Computed values

formula	symmetry	system	theory	remark	thermopower at room temperature for a doping level of 1e+18 cm⁻³ [uV/K]	thermopower at room temperature for a doping level of 1e+19 cm⁻³ [uV/K]	thermopower at room temperature for a doping level of 1e+20 cm⁻³ [uV/K]	thermopower at room temperature for a doping level of 1e+21 cm⁻³ [uV/K]
barium cadmium uranium oxide Ba2CdUO6	Fm-3m	conduction electrons	r²SCAN+SOC	The undoped crystal's own electrons and holes change the coefficient by 10 μV/K or more up to 10¹⁹ per cm³ at 900 K, and the second set's often at heavier doping and lower temperature too. Those values, of which some even have their sign reversed, hang on the gap, and on giving electrons and holes the same relaxation time. r2SCAN usually makes a gap too narrow. HSE06 gives these bands a gap of 3.32 eV; The electrons are so heavy that they may hop rather than move in bands, which the calculation assumes	-807	-609	-410	-205
mercury phosphide HgP2	P6_3/mmc	hole-type charge carriers	r²SCAN+SOC	The undoped crystal's own electrons and holes change the coefficient by 10 μV/K or more up to 10¹⁹ per cm³ at 600 K and up to 10²⁰ at 900 K, and the second set's often at heavier doping and lower temperature too. Those values, of which some even have their sign reversed, hang on the gap, and on giving electrons and holes the same relaxation time. r2SCAN usually makes a gap too narrow. HSE06 gives these bands a gap of 0.27 eV	358	177	76	96